Relaxed structures from a DFT study of Ga on Si's site near the interface of Si3N4 on the polar faces of Al0.25Ga0.75N

They can include metastable forms and reference structures, such as a clean host or a free molecule. Learned potentials proposed many of the starting structures, and made any amorphous part.

A periodic cell (Al20Ga56H21N146Si49, charge +1), relaxed in r2SCAN:
292
Lattice="11.4786 0 0 -0.4415 11.4701 0 -0.3003 -0.2072 23.7841" pbc="T T T"
N 10.202 1.181 0.484
N 6.926 2.261 0.602
N 9.23 4.367 0.732
N 4.314 11.03 0.732
N 6.177 4.896 0.778
N -0.006 6.492 0.806
N 1.627 0.353 0.942
N 3.824 2.637 0.895
N 0.785 3.472 0.875
N 8.316 7.35 0.95
N 5.275 7.985 0.855
N 2.129 8.835 0.907
N 10.562 9.629 0.873
N 3.118 5.743 0.972
N 7.463 10.459 0.958
Ga 6.508 0.298 1.296
Ga 8.806 2.498 1.257
Al 9.274 10.928 1.298
Al 0.428 1.637 1.367
Al 4.81 6.196 1.379
Ga 1.802 6.997 1.438
Ga 10.158 7.82 1.421
Al 0.841 10.117 1.435
Ga 3.34 0.804 1.459
Ga 2.57 4.053 1.5
Ga 10.985 4.785 1.522
Ga 7.877 5.552 1.488
Ga 6.993 8.627 1.514
Ga 3.901 9.258 1.457
Ga 5.527 3.2 1.663
N 8.765 2.481 3.231
N 9.227 10.917 3.219
N 6.529 0.245 3.255
N 0.363 1.724 3.281
N 4.851 6.295 3.337
N 3.487 0.919 3.395
N 2.583 4.018 3.441
N 10.966 4.781 3.411
N 7.838 5.526 3.404
N 1.752 7.068 3.427
N 10.101 7.817 3.362
N 6.949 8.609 3.423
N 3.913 9.296 3.394
N 0.86 10.051 3.352
N 5.65 3.289 3.503
Ga 1.677 0.404 3.94
Ga 10.101 1.21 3.938
Al 3.065 5.798 3.939
Ga 10.546 9.63 3.946
Ga 7.45 10.434 3.924
Ga 7.013 1.976 3.986
Ga 0.813 3.473 4.017
Ga 9.196 4.257 3.992
Al 6.101 5.064 4.016
Ga -0.025 6.575 4.027
Ga 8.329 7.337 3.998
Al 5.222 8.054 3.99
Al 2.148 8.829 3.994
Ga 4.359 11.115 4.002
Ga 3.858 2.702 4.064
N 1.694 0.446 5.902
N 10.093 1.219 5.886
N 6.99 1.937 5.922
N 9.242 4.278 5.927
N 6.106 5.033 5.885
N 3.011 5.82 5.862
N 8.325 7.352 5.925
N 5.192 8.111 5.872
N 2.17 8.84 5.896
N 10.529 9.646 5.891
N 7.409 10.455 5.881
N 3.889 2.727 5.976
N 0.78 3.522 5.956
N -0.032 6.542 5.969
N 4.382 11.116 5.956
Al 6.545 0.195 6.54
Ga 8.765 2.481 6.535
Al 10.982 4.785 6.536
Ga 7.871 5.551 6.515
Ga 4.774 6.314 6.53
Al 1.727 7.081 6.487
Ga 10.109 7.864 6.532
Ga 6.968 8.642 6.491
Al 3.898 9.353 6.507
Ga 0.831 10.128 6.547
Ga 9.199 10.907 6.531
Ga 3.454 0.933 6.574
Ga 0.383 1.717 6.571
Ga 5.668 3.249 6.551
Ga 2.568 4.041 6.553
N 6.531 0.212 8.435
N 10.986 4.782 8.426
N 7.82 5.552 8.442
N 1.726 7.09 8.374
N 6.937 8.631 8.433
N 3.923 9.329 8.396
N 3.421 0.992 8.526
N 0.41 1.693 8.532
N 8.752 2.495 8.464
N 5.629 3.28 8.5
N 2.609 4.002 8.503
N 4.824 6.315 8.48
N 10.097 7.909 8.468
N 0.842 10.189 8.513
N 9.198 10.915 8.479
Ga 9.192 4.309 9.027
Ga -0.044 6.602 9.009
Ga 8.304 7.363 9.003
Al 5.218 8.091 9.019
Ga 10.082 1.229 9.109
Ga 6.975 1.994 9.097
Al 3.897 2.749 9.106
Ga 0.836 3.51 9.135
Al 6.1 5.032 9.055
Ga 3.017 5.815 9.09
Ga 2.152 8.855 9.089
Ga 7.422 10.406 9.082
Ga 4.305 11.129 9.063
Al 1.714 0.451 9.161
Ga 10.55 9.694 9.166
N 9.181 4.319 10.944
N 6.113 5.009 10.947
N -0.033 6.652 10.928
N 8.322 7.391 10.909
N 5.202 8.092 10.902
N 10.062 1.302 11.047
N 3.901 2.767 11.002
N 2.955 5.85 11.034
N 2.172 8.817 11.05
N 7.421 10.418 11.041
N 4.255 11.057 10.999
N 1.682 0.472 11.077
N 7.031 1.988 11.066
N 0.811 3.5 11.132
N 10.546 9.767 11.176
Ga 10.956 4.874 11.497
Ga 6.455 0.176 11.577
Al 0.344 1.712 11.643
Al 8.78 2.586 11.568
Ga 5.663 3.24 11.628
Ga 7.849 5.629 11.563
Ga 4.771 6.284 11.55
Al 1.654 7.087 11.639
Ga 10.079 7.917 11.563
Ga 6.967 8.605 11.553
Al 3.919 9.277 11.573
Ga 3.468 0.974 11.709
Ga 9.125 11.032 11.74
Ga 2.601 4.063 11.764
Ga 0.927 10.137 11.812
H 0.213 1.498 13.222
H 3.717 1.145 13.286
N 6.086 0.037 13.411
N 8.941 2.962 13.372
N 10.771 5.227 13.41
N 6.952 8.297 13.446
N 8.049 5.782 13.479
N 4.981 6.134 13.455
N 1.361 7.212 13.502
N 9.954 7.853 13.455
N 4.044 8.732 13.515
N 2.962 4.268 13.638
N 5.58 3.175 13.743
N 1.549 9.921 13.732
N 9.025 0.021 13.772
H -0.032 4.573 13.839
H 6.555 3.43 13.943
Si 9.133 4.587 13.908
H 4.259 9.67 13.895
Si -0.25 6.873 14.045
Si 8.37 7.425 13.981
Si 5.461 7.643 14.033
H 0.4 2.686 14.238
Si 4.55 4.681 14.216
Si 2.342 8.432 14.226
H 9.33 11.005 14.333
Si 5.618 1.38 14.436
Si 6.966 11.2 14.444
Si 8.837 1.735 14.542
N 0.522 3.419 14.953
Si 0.884 10.728 15.012
N 7.266 1.397 15.134
Si 2.16 3.887 15.075
N 1.535 0.92 15.351
N 10.666 10.73 15.47
N 9.177 4.343 15.58
N 3.392 2.814 15.748
N 8.442 7.839 15.696
N 6.612 10.181 15.74
N 4.677 0.54 15.772
N 10.07 1.86 15.768
N -0.443 6.765 15.775
N 5.654 7.663 15.771
N 2.758 8.201 15.905
Si 10.587 3.474 15.988
N 4.715 4.913 15.972
Si -0.092 0.873 16.123
Si 3.027 1.252 16.166
H 9.017 5.139 16.182
N 1.941 5.243 16.172
Si 7.032 8.596 16.283
N 1.286 10.175 16.639
Si 9.799 7.577 16.714
Si 4.287 8.02 16.654
Si 5.329 10.92 16.71
H 6.464 2.149 16.916
Si 4.573 3.412 16.87
Si 0.457 5.719 16.855
Si 3.394 5.413 17.016
Si -0.362 10.24 17.079
Si 2.549 9.392 17.293
N 4.281 9.661 17.282
N 11.085 4.202 17.426
N 5.747 2.428 17.597
N 10.355 8.918 17.728
N -0.119 0.346 17.825
N 2.604 1.473 17.819
H 6.841 5.995 17.825
N 3.659 6.858 17.917
N 6.93 0.139 17.966
N 9.44 6.446 17.952
N 7.16 8.797 17.988
N 3.579 4.113 18.126
H 2.031 0.75 18.232
N 0.649 6.755 18.207
H 8.979 2.143 18.345
Si 8.006 5.984 18.738
Si 7.468 10.393 18.689
Si 5.981 1.239 18.94
Si 2.721 2.839 18.866
Si 10.186 3.901 18.923
Si 2.111 7.214 18.92
N 9.738 2.216 19.025
N 2.185 8.948 18.962
Si 10.693 6.561 19.165
Si 10.456 0.678 19.292
N 8.465 4.41 19.261
N 9.075 10.666 19.322
Si 10.205 9.284 19.451
Si 6.626 8.191 19.574
N 5.018 -0.035 19.742
Ga 4.308 6.284 19.838
N 1.356 3.133 19.901
N 11.002 5.059 19.908
N 3.881 2.36 20.035
N 2.383 6.017 20.131
N 7.606 6.917 20.148
N 5.02 8.042 20.08
N 6.741 9.843 20.142
N 6.519 2.334 20.226
N 10.077 7.759 20.193
N 2.185 0.344 20.328
N 5.669 4.842 20.325
N 0.074 9.896 20.327
Si 1.786 10.043 20.323
Si 7.366 3.798 20.369
Si 3.809 0.736 20.62
Si 1.124 4.814 20.562
Si 4.864 9.772 20.593
Si 5.067 3.224 20.761
Si 1.194 1.636 20.918
N 11.069 0.942 21.011
H -0.286 10.619 20.958
H 5.861 5.338 21.2
Si 8.837 7.408 21.366
N 3.2 9.853 21.407
H 0.248 8.277 21.613
H 7.654 0.949 21.766
Si 7.336 10.128 21.754
N 8.44 0.323 21.961
N 7.536 3.932 22.131
N 8.285 8.794 22.162
N 5.579 10.163 22.216
N 4.056 0.848 22.32
N 0.75 4.938 22.274
N 9.523 6 22.306
Si 9.887 1.256 22.375
N 1.748 2.338 22.418
N 10.235 3.024 22.408
N 4.764 3.363 22.422
N 0.365 7.848 22.512
Si 9.104 4.359 22.752
Si -0.227 6.356 22.799
Si 4.05 10.738 22.753
Si 0.455 3.405 22.934
Si 3.448 2.297 22.955
Si 6.254 3.509 23.281
H 5.001 7.871 23.62
H 10.358 9.281 23.64
H 8.007 7.242 23.717
H 1.616 8.486 23.663
H 7.012 10.08 23.758

A periodic cell (Al20Ga56H21N146Si49, charge +1), relaxed in r2SCAN:
292
Lattice="11.4786 0 0 -0.4415 11.4701 0 -0.3003 -0.2072 23.7841" pbc="T T T"
N 10.18 1.205 0.487
N 6.913 2.298 0.596
N 0.047 6.636 0.551
N 9.229 4.424 0.702
N 6.161 4.929 0.761
N 5.263 8.024 0.845
N 2.137 8.894 0.821
N 10.55 9.681 0.809
N 4.303 11.074 0.765
N 1.614 0.402 0.928
N 3.798 2.67 0.885
N 0.764 3.511 0.859
N 3.117 5.777 0.919
N 8.301 7.385 0.917
N 7.452 10.5 0.97
Ga 8.797 2.546 1.246
Ga 6.501 0.347 1.306
Ga 10.144 7.86 1.334
Al 9.253 10.977 1.316
Al 0.405 1.674 1.369
Ga 10.996 4.891 1.421
Al 4.805 6.228 1.355
Ga 1.816 7.041 1.359
Al 0.832 10.171 1.4
Ga 3.326 0.848 1.466
Ga 2.56 4.092 1.472
Ga 7.861 5.586 1.46
Ga 6.984 8.666 1.504
Ga 3.917 9.305 1.478
Ga 5.511 3.234 1.649
N 8.765 2.516 3.218
N 9.226 10.944 3.22
N 6.526 0.276 3.262
N 0.355 1.755 3.275
N 10.972 4.846 3.322
N 4.844 6.323 3.315
N 10.107 7.844 3.286
N 0.859 10.071 3.309
N 3.476 0.949 3.396
N 2.579 4.056 3.413
N 7.832 5.557 3.376
N 1.749 7.109 3.352
N 6.946 8.637 3.411
N 3.907 9.323 3.396
N 5.642 3.317 3.489
Ga 1.669 0.431 3.938
Ga 10.095 1.243 3.939
Al 3.058 5.833 3.915
Ga 10.546 9.649 3.927
Ga 7.444 10.46 3.929
Ga 7.009 2.012 3.985
Ga 0.804 3.519 3.982
Ga 9.206 4.298 3.954
Al 6.096 5.091 4.001
Ga -0.022 6.616 3.993
Ga 8.334 7.364 3.97
Al 5.222 8.075 3.986
Al 2.142 8.855 3.984
Ga 4.354 11.151 4.007
Ga 3.848 2.736 4.057
N 3.004 5.846 5.838
N 1.688 0.459 5.895
N 10.091 1.236 5.881
N 6.99 1.959 5.917
N 0.774 3.545 5.924
N 9.25 4.299 5.893
N 6.106 5.053 5.87
N -0.029 6.563 5.935
N 8.333 7.37 5.899
N 5.192 8.129 5.864
N 2.165 8.856 5.88
N 10.531 9.658 5.87
N 7.41 10.471 5.88
N 3.882 2.748 5.967
N 4.378 11.134 5.955
Al 6.545 0.212 6.541
Ga 8.767 2.504 6.53
Ga 5.664 3.268 6.548
Ga 2.561 4.063 6.544
Al 10.982 4.806 6.524
Ga 7.876 5.568 6.5
Ga 4.771 6.33 6.525
Al 1.724 7.099 6.488
Ga 10.112 7.879 6.528
Ga 6.972 8.654 6.489
Al 3.896 9.367 6.507
Ga 9.202 10.921 6.531
Ga 3.45 0.953 6.577
Ga 0.382 1.739 6.566
Ga 0.827 10.141 6.551
N 6.533 0.217 8.431
N 10.988 4.791 8.413
N 7.826 5.556 8.427
N 1.724 7.097 8.372
N 6.942 8.631 8.429
N 3.92 9.333 8.394
N 3.42 0.997 8.526
N 0.413 1.701 8.526
N 8.756 2.503 8.458
N 5.628 3.285 8.493
N 2.606 4.01 8.491
N 4.823 6.318 8.472
N 10.103 7.913 8.461
N 0.841 10.191 8.514
N 9.206 10.917 8.477
Ga 9.197 4.315 9.034
Ga -0.043 6.604 9.022
Ga 8.312 7.364 9.008
Al 5.219 8.095 9.021
Ga 10.085 1.233 9.115
Ga 6.978 1.999 9.098
Al 3.894 2.757 9.109
Ga 0.836 3.518 9.142
Al 6.105 5.035 9.051
Ga 3.016 5.818 9.096
Ga 2.151 8.859 9.106
Ga 7.425 10.41 9.083
Ga 4.306 11.132 9.07
Al 1.713 0.452 9.17
Ga 10.553 9.694 9.186
N 6.123 5 10.938
N -0.027 6.64 10.938
N 8.339 7.379 10.911
N 5.206 8.086 10.9
N 3.897 2.764 11.004
N 9.188 4.31 10.95
N 2.956 5.841 11.037
N 7.426 10.413 11.038
N 4.259 11.049 11.002
N 1.681 0.456 11.086
N 10.066 1.292 11.053
N 7.035 1.98 11.062
N 0.812 3.494 11.136
N 2.171 8.807 11.067
N 10.55 9.754 11.198
Ga 10.96 4.867 11.526
Ga 4.777 6.271 11.548
Ga 6.979 8.596 11.549
Ga 6.459 0.167 11.589
Al 8.784 2.576 11.579
Ga 5.665 3.229 11.631
Ga 7.854 5.62 11.578
Ga 10.092 7.9 11.597
Al 3.922 9.266 11.592
Ga 3.468 0.967 11.716
Al 0.349 1.703 11.659
Al 1.657 7.072 11.665
Ga 2.599 4.058 11.791
Ga 9.126 11.023 11.759
Ga 0.934 10.122 11.861
H 0.234 1.491 13.237
H 3.695 1.119 13.289
N 6.093 0.019 13.42
N 8.945 2.938 13.384
N 10.784 5.197 13.449
N 4.998 6.107 13.442
N 6.973 8.28 13.428
N 8.064 5.763 13.491
N 1.37 7.16 13.529
N 9.978 7.815 13.488
N 4.048 8.699 13.523
N 5.575 3.14 13.726
N 2.95 4.269 13.667
N 9.023 -0.008 13.798
N 1.556 9.853 13.791
H 6.548 3.396 13.939
H -0.023 4.533 13.867
Si 9.139 4.561 13.931
H 4.252 9.631 13.921
Si 8.381 7.41 13.995
Si 5.48 7.622 14.015
Si -0.231 6.838 14.111
Si 4.555 4.656 14.212
H 0.443 2.646 14.29
Si 2.361 8.363 14.275
H 9.324 10.968 14.353
Si 5.617 1.352 14.451
Si 6.958 11.181 14.476
Si 8.843 1.716 14.565
N 0.547 3.385 14.999
Si 2.167 3.895 15.129
Si 0.897 10.608 15.109
N 7.266 1.382 15.151
N 1.537 0.808 15.408
N 10.667 10.657 15.521
N 9.192 4.311 15.6
N 3.366 2.756 15.745
N 5.678 7.66 15.721
N 8.445 7.84 15.703
N 4.661 0.485 15.77
N 10.092 1.83 15.778
N 6.581 10.165 15.769
N 4.723 4.834 15.943
N -0.414 6.766 15.866
N 2.777 8.079 15.94
Si 10.61 3.453 16.017
Si -0.095 0.807 16.143
Si 3.029 1.192 16.172
H 9.024 5.099 16.21
N 1.941 5.234 16.267
Si 7.022 8.577 16.284
Si 4.337 7.95 16.67
N 1.264 10.006 16.75
Si 5.252 10.845 16.742
Si 9.769 7.553 16.751
H 6.433 2.07 16.937
Si 4.555 3.359 16.855
Si 3.448 5.412 17.042
Si 0.484 5.747 17.003
Si -0.386 10.18 17.136
Si 2.488 9.135 17.439
N 4.221 9.58 17.35
N 11.063 4.194 17.467
N 5.714 2.37 17.605
N 2.633 1.387 17.832
H 6.716 5.957 17.78
N 3.981 6.774 17.847
N 10.265 8.901 17.776
N -0.137 0.303 17.86
N 9.316 6.403 17.947
N 6.859 0.088 17.993
N 7.091 8.755 18.003
N 3.567 4.049 18.109
H 2.059 0.66 18.237
H 8.848 2.086 18.358
N 0.518 6.76 18.427
Si 7.865 5.941 18.701
Si 7.397 10.35 18.708
Si 2.699 2.781 18.831
Si 10.078 3.855 18.899
Si 5.929 1.198 18.962
N 9.64 2.175 18.995
N 8.364 4.376 19.225
Si 10.501 6.483 19.212
N 2.078 8.813 19.186
Si 10.383 0.661 19.275
N 8.995 10.663 19.342
Si 10.102 9.278 19.48
Si 6.501 8.158 19.576
Ga 4.162 6.332 19.673
N 4.952 -0.07 19.786
N 1.279 3.017 19.83
Si 1.508 7.247 19.796
N 10.881 4.959 19.944
N 3.789 2.343 20.08
N 2.364 5.794 20.126
N 7.455 6.854 20.143
N 6.445 2.306 20.244
N 9.865 7.757 20.165
N 4.916 8.04 20.15
N 6.676 9.8 20.164
Si 7.259 3.803 20.346
N 5.62 4.801 20.273
N 2.131 0.301 20.355
N -0.041 9.872 20.444
Si 1.705 10.035 20.424
Si 1.069 4.645 20.473
Si 3.753 0.725 20.645
Si 4.785 9.746 20.639
Si 4.995 3.226 20.747
Si 1.135 1.591 20.902
N 11.001 0.928 21.006
H -0.401 10.681 20.964
H 5.752 5.372 21.109
Si 8.674 7.38 21.33
H 0.113 8.257 21.427
N 0.652 7.391 21.45
N 3.123 9.841 21.523
H 7.597 0.919 21.794
Si 7.264 10.102 21.764
N 8.386 0.295 21.987
N 7.5 3.956 22.113
N 0.743 4.825 22.203
N 9.52 6.012 22.231
N 8.203 8.755 22.198
N 4.023 0.858 22.339
N 5.53 10.16 22.252
Si 9.83 1.245 22.366
N 1.699 2.294 22.404
N 10.185 3.006 22.406
N 4.719 3.383 22.418
Si -0.175 6.245 22.514
Si 9.073 4.364 22.713
Si 4.018 10.76 22.789
Si 3.412 2.311 22.942
Si 0.411 3.343 22.92
Si 6.217 3.542 23.253
H 4.99 7.924 23.611
H 1.901 8.663 23.582
H 10.19 9.443 23.569
H 7.955 7.312 23.686
H 7.011 10.156 23.764

A periodic cell (Al20Ga56H21N146Si49, charge +2, net moment 1 μB), relaxed in r2SCAN:
292
Lattice="11.4786 0 0 -0.4415 11.4701 0 -0.3003 -0.2072 23.7841" pbc="T T T"
N 10.183 1.206 0.486
N 6.916 2.297 0.595
N 0.051 6.635 0.55
N 9.232 4.424 0.703
N 6.162 4.928 0.763
N 5.265 8.024 0.848
N 2.14 8.893 0.822
N 10.553 9.68 0.81
N 4.304 11.075 0.765
N 1.617 0.402 0.926
N 3.801 2.67 0.887
N 0.768 3.511 0.859
N 3.119 5.775 0.919
N 8.304 7.383 0.919
N 7.455 10.498 0.971
Ga 8.798 2.545 1.248
Ga 6.504 0.344 1.309
Ga 10.146 7.859 1.335
Al 9.256 10.975 1.316
Al 0.408 1.673 1.37
Ga 10.999 4.889 1.424
Al 4.807 6.227 1.358
Ga 1.82 7.04 1.362
Al 0.835 10.171 1.4
Ga 3.327 0.847 1.47
Ga 2.563 4.092 1.476
Ga 7.862 5.585 1.463
Ga 6.986 8.663 1.507
Ga 3.919 9.304 1.479
Ga 5.514 3.232 1.652
N 8.767 2.513 3.219
N 9.229 10.941 3.221
N 6.528 0.273 3.264
N 0.358 1.753 3.276
N 10.975 4.843 3.325
N 4.845 6.32 3.319
N 10.11 7.841 3.288
N 0.862 10.069 3.31
N 3.478 0.946 3.399
N 2.581 4.053 3.416
N 7.834 5.554 3.379
N 1.751 7.106 3.355
N 6.948 8.633 3.414
N 3.909 9.321 3.398
N 5.644 3.314 3.493
Ga 1.67 0.428 3.937
Ga 10.097 1.239 3.937
Al 3.06 5.829 3.917
Ga 10.549 9.646 3.926
Ga 7.447 10.456 3.928
Ga 7.012 2.008 3.985
Ga 0.806 3.516 3.982
Ga 9.208 4.295 3.954
Al 6.098 5.088 4.003
Ga -0.02 6.613 3.993
Ga 8.336 7.361 3.97
Al 5.224 8.072 3.986
Al 2.144 8.852 3.984
Ga 4.356 11.147 4.007
Ga 3.851 2.733 4.059
N 3.006 5.84 5.843
N 1.69 0.453 5.897
N 10.093 1.231 5.881
N 6.992 1.954 5.92
N 0.776 3.54 5.928
N 9.252 4.294 5.895
N 6.107 5.048 5.874
N -0.027 6.558 5.938
N 8.334 7.365 5.901
N 5.193 8.123 5.868
N 2.167 8.85 5.884
N 10.533 9.652 5.87
N 7.411 10.465 5.881
N 3.885 2.743 5.972
N 4.38 11.129 5.957
Al 6.546 0.207 6.538
Ga 8.769 2.499 6.526
Ga 5.667 3.262 6.546
Ga 2.563 4.057 6.541
Al 10.983 4.801 6.522
Ga 7.878 5.562 6.498
Ga 4.772 6.324 6.523
Al 1.726 7.093 6.487
Ga 10.114 7.874 6.524
Ga 6.974 8.648 6.486
Al 3.897 9.362 6.505
Ga 0.829 10.136 6.547
Ga 9.204 10.916 6.526
Ga 3.451 0.946 6.573
Ga 0.383 1.733 6.562
N 6.534 0.209 8.432
N 10.989 4.784 8.415
N 7.827 5.549 8.429
N 1.727 7.087 8.377
N 6.943 8.624 8.43
N 3.921 9.325 8.396
N 3.421 0.989 8.529
N 0.415 1.694 8.528
N 8.759 2.496 8.458
N 5.63 3.277 8.498
N 2.607 4.002 8.498
N 4.823 6.31 8.479
N 10.104 7.906 8.461
N 0.843 10.184 8.514
N 9.208 10.911 8.476
Ga 9.198 4.308 9.027
Al 6.107 5.029 9.046
Ga -0.043 6.598 9.017
Ga 8.313 7.357 9.001
Al 5.221 8.088 9.016
Ga 10.087 1.226 9.109
Ga 6.982 1.989 9.089
Al 3.896 2.745 9.099
Ga 0.833 3.509 9.131
Ga 3.017 5.81 9.091
Ga 2.152 8.852 9.1
Ga 7.429 10.402 9.074
Ga 4.308 11.124 9.063
Al 1.713 0.444 9.165
Ga 10.554 9.686 9.176
N 9.189 4.303 10.948
N 6.125 4.994 10.943
N -0.026 6.633 10.939
N 8.339 7.372 10.909
N 5.206 8.075 10.902
N 3.902 2.751 11.008
N 7.43 10.404 11.034
N 4.261 11.038 11.001
N 1.681 0.447 11.088
N 10.069 1.286 11.053
N 7.038 1.971 11.06
N 0.815 3.487 11.14
N 2.96 5.825 11.053
N 2.172 8.795 11.068
N 10.552 9.745 11.194
Ga 10.957 4.862 11.519
Ga 4.784 6.266 11.539
Ga 6.981 8.59 11.54
Ga 6.465 0.155 11.577
Al 8.786 2.568 11.574
Ga 5.675 3.22 11.609
Ga 7.862 5.615 11.57
Ga 10.09 7.894 11.589
Al 3.921 9.257 11.585
Ga 3.469 0.944 11.71
Al 0.349 1.695 11.656
Ga 2.605 4.033 11.742
Al 1.654 7.064 11.66
Ga 9.131 11.013 11.746
Ga 0.93 10.111 11.848
H 0.241 1.517 13.24
H 3.693 1.114 13.283
N 6.11 0.01 13.413
N 8.937 2.934 13.383
N 10.769 5.196 13.444
N 6.968 8.274 13.423
N 8.048 5.758 13.492
N 4.981 6.104 13.451
N 1.381 7.125 13.538
N 9.975 7.808 13.484
N 4.043 8.691 13.524
N 5.594 3.133 13.743
N 2.994 4.244 13.704
N 9.038 -0.016 13.794
N 1.544 9.826 13.79
H 6.579 3.375 13.923
H -0.041 4.529 13.857
Si 9.128 4.556 13.93
H 4.244 9.626 13.919
Si 8.378 7.406 13.994
Si 5.477 7.633 14.018
Si -0.24 6.83 14.111
Si 4.633 4.649 14.246
H 0.454 2.667 14.285
Si 2.361 8.349 14.28
H 9.34 10.961 14.345
Si 5.656 1.339 14.441
Si 6.976 11.165 14.469
Si 8.857 1.706 14.557
N 0.541 3.408 14.997
Si 0.896 10.598 15.105
N 7.285 1.369 15.151
Si 2.13 3.943 15.181
N 1.546 0.804 15.39
N 10.67 10.661 15.52
N 9.181 4.313 15.601
N 3.33 2.801 15.749
N 5.679 7.659 15.722
N 8.444 7.841 15.701
N 4.669 0.516 15.753
N 10.105 1.836 15.77
N 6.58 10.162 15.765
N -0.416 6.77 15.865
N 2.78 8.072 15.945
Si 10.6 3.462 16.022
N 4.754 4.835 15.964
Si -0.091 0.808 16.14
Si 3.038 1.191 16.138
H 9.012 5.104 16.208
N 1.949 5.271 16.282
Si 7.024 8.576 16.289
Si 4.343 7.962 16.675
N 1.266 10.007 16.744
Si 5.262 10.858 16.74
Si 9.766 7.558 16.754
H 6.445 2.075 16.941
Si 4.579 3.373 16.877
Si 0.472 5.766 17.016
Si 3.463 5.431 17.061
Si -0.383 10.183 17.138
N 4.216 9.598 17.332
Si 2.486 9.141 17.445
N 11.069 4.205 17.464
N 5.717 2.365 17.604
N 2.637 1.411 17.8
H 6.722 5.96 17.781
N 10.265 8.906 17.774
N -0.12 0.311 17.857
N 9.319 6.408 17.95
N 4.004 6.785 17.858
N 6.861 0.094 17.989
N 7.091 8.759 18.003
H 1.984 0.716 18.148
N 3.563 4.049 18.097
H 8.849 2.092 18.361
N 0.516 6.773 18.431
Si 7.867 5.945 18.705
Si 7.401 10.355 18.708
Si 2.701 2.783 18.838
Si 10.081 3.862 18.903
Si 5.934 1.196 18.974
N 9.652 2.182 18.984
N 8.368 4.379 19.225
Si 10.5 6.492 19.221
N 2.084 8.817 19.183
Si 10.391 0.668 19.277
N 9.001 10.672 19.332
Si 10.104 9.284 19.481
Si 6.509 8.165 19.583
Ga 4.171 6.347 19.696
N 4.958 -0.069 19.782
N 1.286 3.022 19.825
Si 1.51 7.253 19.8
N 10.888 4.965 19.942
N 3.808 2.341 20.06
N 2.369 5.797 20.112
N 7.458 6.857 20.146
N 6.454 2.31 20.242
N 9.864 7.767 20.168
N 4.922 8.051 20.153
N 6.684 9.808 20.164
N 2.136 0.312 20.333
N 5.62 4.803 20.273
Si 7.267 3.806 20.352
N -0.035 9.879 20.437
Si 1.71 10.045 20.418
Si 1.073 4.649 20.476
Si 3.757 0.725 20.643
Si 4.789 9.754 20.644
Si 5.002 3.226 20.75
Si 1.139 1.594 20.902
N 11.006 0.932 21.002
H -0.396 10.685 20.961
H 5.754 5.367 21.115
Si 8.677 7.384 21.338
N 0.656 7.393 21.446
H 0.121 8.26 21.427
N 3.125 9.853 21.517
H 7.596 0.923 21.827
Si 7.268 10.109 21.768
N 8.392 0.298 21.985
N 7.503 3.96 22.114
N 0.749 4.828 22.202
N 9.525 6.014 22.229
N 8.202 8.76 22.2
N 5.532 10.169 22.25
N 4.024 0.862 22.334
Si 9.834 1.248 22.372
N 1.704 2.297 22.399
N 10.189 3.009 22.404
N 4.721 3.383 22.417
Si -0.17 6.246 22.518
Si 9.076 4.366 22.717
Si 4.019 10.766 22.793
Si 3.414 2.313 22.947
Si 0.415 3.345 22.922
Si 6.22 3.542 23.258
H 4.992 7.92 23.613
H 1.904 8.661 23.584
H 10.195 9.443 23.57
H 7.955 7.308 23.689
H 7.013 10.15 23.767
